crystal & symmetry & case & method & remark & theoretical bandgap of the photodiode absorber [eV] \\
\hline
wurtzite-derived Zn3MoN4 & - & - & HSE06, with r2SCAN's spin-orbit correction & - & 3.28 \\
Ba3Sc2O5I2 & I4/mmm & - & HSE06, with r2SCAN's spin-orbit correction & - & 4.40 \\
RuPSe & P2_1/c & wavelength: 850, thickness: 800, diameter: 10, bias: 2.8, gap: HSE06, bands: hse06, shift: -0.29 & HSE06, with r2SCAN's spin-orbit correction and a shift set by hand & with an input set by hand & 0.53 \\
half-Heusler ZrNiSn & - & - & HSE06, with r2SCAN's spin-orbit correction & - & 0.58 \\